Calculated properties

Crystal; Symmetry; Case; Method; Result
PtIn₂; Fm3̄m; +2.4% biaxial strain in the (111) plane; PET-OMAD-S (machine-learned potential); "energy difference ΔE with respect to the unstrained lattice 9.321 meV atom⁻¹; average in-plane stress (σxx + σyy)/2 (tensile > 0) 2.842 GPa"
YPdP; P6₃/mmc; +3% biaxial strain in the (0001) plane, other dimensions held; PET-OMat-S (machine-learned potential); "energy difference ΔE with respect to the unstrained lattice 31.09 meV atom⁻¹; average in-plane stress (σxx + σyy)/2 (tensile > 0) 8.119 GPa"
CsRb₃H₄Se₄; P1; -3% uniaxial strain along [100], other dimensions held; PBEsol; "energy difference ΔE with respect to the unstrained lattice 2.741 meV atom⁻¹; σ (uniaxial, tension positive) -1.074 GPa"
Li₂O; Fm3̄m; +1.5% uniaxial strain along [001]; rigid-ion Morse (force field); "energy difference ΔE with respect to the unstrained lattice 0.637 meV atom⁻¹; σ (uniaxial, tension positive) 1.679 GPa"
SrHfO₃; Cmcm; -1.5% biaxial strain in the (001) plane; r²SCAN-L; "energy difference ΔE with respect to the unstrained lattice 6.538 meV atom⁻¹; average in-plane stress (σxx + σyy)/2 (tensile > 0) -4.781 GPa"
w-InN; -; +4.5% shear strain between [1-100] and [0001]; GFN1-xTB (tight binding); "energy difference ΔE with respect to the unstrained lattice 2.530 meV atom⁻¹; τ_shear 1.033 GPa"
rock-salt PbSe; Fm-3m; +3% shear strain between [110] and [001]; MACE-MPA-0 (machine-learned potential); "energy difference ΔE with respect to the unstrained lattice 1.217 meV atom⁻¹; τ_shear 0.430 GPa"
Rb₃KI₄; Cmmm; -2% biaxial strain in the (001) plane; WC; "energy difference ΔE with respect to the unstrained lattice 2.454 meV atom⁻¹; average in-plane stress (σxx + σyy)/2 (tensile > 0) -0.432 GPa"